Formula, Space group, Case, Method, Enthalpy of formation [eV/atom]
Co-Pt-Be-Ga compound Co2Pt8Be7Ga3, Pmmm, -, r²SCAN, -0.63
lanthanum vanadium phosphide LaVP2, P4/nmm, -, r2SCAN+rVV10, -1.14
Te2Se2O3, P1, -, r2SCAN+rVV10, -0.69
strontium lanthanum aluminum oxide Sr2LaAlO5, P21/m, spin-unpolarized, r2SCAN+U, -3.42
PdGaS3, R-3m, -, r2SCAN+rVV10, -0.48
Ba3GaWN5, P21, no spin, r²SCAN, -0.96
Li4Zn7CoMo8Re4O48, R3m, -, r2SCAN+U, -1.83
Sr4CoFeN4, Amm2, -, r²SCAN, -0.66
YSc2Fe4Ni2Si6, I4/mmm, -, r²SCAN, -0.63
Ca-Ru compound Ca3Ru, R-3m, -, r²SCAN, 0.02
Ag2HgGeTe4, I-42m, -, r2SCAN+D4, -0.10
Mn3Si2O10, Pnnm, -, r2SCAN+U, -2.27